DFT results

the MgGa₂GeN₄ (100) surface (space group I-42m, tetragonal) (6.9 Å slab) was studied in r2SCAN+SOC, where its EA equals 5.84 eV.
Within LDA, a neutral N interstitial in Co2NiAl3 (space group P4/mmm) (24-atom cell, from the pure elements) (remark: doubtful: it includes the strain energy of another functional's geometry) is found to have a formation enthalpy of 0.62 eV.
SnSSe (space group P2/m, monoclinic) was studied in HSEsol, where its calculated smallest direct gap equals 1.680 eV.
Within EAM (force field), the AuCu₂ (001) surface (space group I4₁/amd, tetragonal) (23.0 Å slab) is found to have a γ_surf of 1.31 J/m^2.
A neutral P vacancy (site 1 of 2) in BaCdP2O7 (space group P-1) (44-atom cell) was studied in r2SCAN+D3(BJ), where its total spin moment per cell equals 1 μ_B and its highest spin moment of any atom equals 0.324 μ_B.
In substituting for Ge (site 6 of 9) in Ge9Si7 (space group P3m1) (1 in 27) was studied in r²SCAN, where its calculated HOMO-LUMO gap equals 0.000 eV.
Within PBEsol, a substitutional In impurity at the Ge site in inverse Heusler Mn₂CoGe (space group F-43m, cubic) (1/8 substitution) (remark: doubtful) is found to have a near-Fermi-level density of states (DOS, window half-width ≈ 0.4 eV) of 0.764 states/eV per atom, a spin polarization around the Fermi energy of 58.93 %, a total spin moment per cell of 23.01 μ_B and a highest spin moment of any atom of 2.731 μ_B.
A substitutional S impurity at the Se site in NpOSe (space group P4/nmm, tetragonal) (1/8 substitution) was studied in r²SCAN, where its total spin moment per cell equals 24.02 μ_B and its highest spin moment of any atom equals 2.813 μ_B.
Within r²SCAN, Ir₂NiGe₄ (space group C2/m, monoclinic) is found to have a near-Fermi-level density of states (DOS, window half-width ≈ 0.2 eV) of 0.321 states/eV per atom.
Within HSE06, the Fe₄Ni₅ (100) surface (space group I4/mmm, tetragonal) (7.5 Å slab) is found to have a calculated E_gap of 0.00 eV.
Within HSE06, Mg3ZnSi2O8 (space group P-3m1) is found to have a calculated largest gap near EF of 6.050 eV and a calculated HOMO-LUMO gap of 6.050 eV.
Within r2SCAN+SOC, the LuSn₂ (001) surface (space group Cmcm, orthorhombic) (4.3 Å slab) is found to have a vacuum work function of 3.73 eV.